First-principles data

According to r2SCAN meta-GGA, a freestanding sheet of MgSnSi2O6 (two monolayers in the same orientation, tin above magnesium) (remark: doubtful) has an EA of 0.56 eV.